formula & space group & system & theory & result \\
\hline
LaCrO4 & C2/c & using the LaMoO4 cell parameters & vdW-DF2 & near-Fermi-level density of states (DOS, window half-width ≈ 0.4 eV) 0.362 states/eV per atom; spin polarization near the Fermi level 95.06 %; maximum site-projected spin moment 0.878 μB \\
Co$_{3}$Au$_{3}$Sn$_{2}$ & Pm & under uniaxial strain of +1% in the [010] direction & HSE06 & near-Fermi-level density of states (DOS, window half-width ≈ 0.4 eV) 0.276 states/eV per atom; maximum site-projected spin moment 1.896 μB \\
Zr$_{3}$Bi$_{2}$P & Cmcm & - & LDA & near-Fermi-level density of states (DOS, window half-width ≈ 0.4 eV) 0.580 states/eV per atom \\
Mo$_{2}$Re$_{2}$S$_{7}$Te & Pm & - & HSE06+D3(BJ) & near-Fermi-level density of states (DOS, window half-width ≈ 0.4 eV) 0.343 states/eV per atom \\
Ga$_{3}$B$_{3}$As$_{4}$Bi$_{2}$ & P3m1 & at the lattice parameters of Ga$_{3}$B$_{3}$As$_{4}$Sb$_{2}$ & TASK & near-Fermi-level density of states (DOS, window half-width ≈ 0.4 eV) 0.106 states/eV per atom \\
CoRh2Se2S2 & Imma & - & HSE06 & near-Fermi-level density of states (DOS, window half-width ≈ 0.4 eV) 0.472 states/eV per atom \\
LuCr4Cu3O12 & Im-3 & - & PBEsol & near-Fermi-level density of states (DOS, window half-width ≈ 0.4 eV) 0.452 states/eV per atom; spin polarization near the Fermi level 65.30 %; Voigt–Reuss–Hill shear modulus 111.0 GPa; Young's modulus (Voigt–Reuss–Hill average) 288.9 GPa; stiffness matrix element C11 402.2 GPa; stiffness matrix element C12 162.7 GPa \\
Zr3TaAl2C2 & P-3m1 & - & AM05 & near-Fermi-level density of states (DOS, window half-width ≈ 0.4 eV) 0.409 states/eV per atom \\
MnGeSe4 & C2/m & spins alternating (010) planes & rVV10 & near-Fermi-level density of states (DOS, window half-width ≈ 0.4 eV) 0.454 states/eV per atom; maximum site-projected spin moment 2.747 μB; energy relative to the FM-initialized state 14.10 meV per Mn atom \\
ZrWMo2S8 & P-6m2 & - & r²SCAN+D3(BJ) & near-Fermi-level density of states (DOS, window half-width ≈ 0.4 eV) 0.135 states/eV per atom \\
ordered Ba$_{0.5}$Ca$_{0.5}$Si$_{2}$ & P6/mmm & - & HSE06 & near-Fermi-level density of states (DOS, window half-width ≈ 0.4 eV) 0.413 states/eV per atom \\
Y2Pt10Zn3Ga & Amm2 & - & r2SCAN & near-Fermi-level density of states (DOS, window half-width ≈ 0.4 eV) 0.350 states/eV per atom \\